Calculated properties

HSE06 on r2SCAN geometries predicts that a Zn atom (bonded to 4 O at 1.93 to 2.00 Å) in amorphous In-Ga-Zn oxide (In:Ga:Zn = 5:1:6) (defect-free, quenched sample 5) (remark: such values missed their lab check; a learned potential made the glass) has a ⁶⁷Zn quadrupole coupling C_Q (eQV_zz/h) of 9.9 MHz. HSE06 on r2SCAN geometries gives a Zn atom (bonded to 3 O; to 4 O without the defect; 2.51 Å from the defect) at an O vacancy (charge 0; the missing O was bonded to 1 In and 3 Zn; nearest metals In at 2.1 Å, Zn at 2.2 Å, Zn at 2.5 Å, Zn at 2.7 Å and Zn at 3.1 Å) in amorphous In-Zn oxide (In:Zn = 1:5) (remark: such values missed their lab check; a learned potential made the glass; it may ionize in a larger cell) a ⁶⁷Zn quadrupole coupling C_Q (eQV_zz/h) of 55.1 MHz. HSE06 on r2SCAN geometries predicts that a Zn atom (bonded to 4 O at 1.84 to 2.17 Å) in amorphous indium gallium zinc oxide with an atomic ratio of In:Ga:Zn = 3:1:1 (defect-free, quenched sample 5) (remark: such values missed their lab check; a learned potential made the glass) has a ⁶⁷Zn quadrupole coupling C_Q (eQV_zz/h) of -33.8 MHz. LAK on r2SCAN geometries gives a Zn atom (bonded to 5 O; 3.71 Å from the defect) at interstitial H (charge -1; as H on metal; nearest metals In at 1.8 Å, Zn at 1.9 Å, Zn at 2.5 Å, Zn at 3.0 Å and Zn at 3.0 Å) in amorphous indium gallium zinc oxide with an atomic ratio of In:Ga:Zn = 1:3:6 (remark: such values missed their lab check; a learned potential made the glass; usually not the lowest form at this charge) a ⁶⁷Zn quadrupole coupling C_Q (eQV_zz/h) of 9.9 MHz.